HSE06 gives Ag$_3$AsS$_3$Te in R3m, No. 160 a theoretical minimum direct band gap of 1.790 eV.